DFT results

We ran PBEsol on HSE06 geometries on a Na_{In} center in c-indium oxide (charge -1, spin 1/2, on the In site with 6 O at a mean 2.18 Å, about C1 symmetry, nucleus: In with 6 O at 2.12 to 2.22 Å, 2.16 Å from the atom with the most spin) (remark: this charge is never the stable one; the isotropic part lacks core polarization) and found that its isotropic part of the ¹¹⁵In hyperfine interaction is -107 MHz and its axial hyperfine parameter b for indium-115 (with A∥ = a + 2b) is -1.71 MHz.

We ran HSE06 on P on O's site in InGaZnO4 (space group P2/m) (Ga and Zn ordered in rows, charge 0, spin 1/2, on the O site with 2 Ga and 2 Zn at a mean 2.03 Å, about Cs symmetry, nucleus: In with 6 O at 2.13 to 2.24 Å, 3.44 Å from the atom with the most spin) (remark: this charge is never the stable one; the isotropic part lacks core polarization) and found that its isotropic part of the ¹¹⁵In hyperfine interaction is -34.5 MHz and its axial hyperfine parameter b for indium-115 (with A∥ = a + 2b) is -0.07 MHz.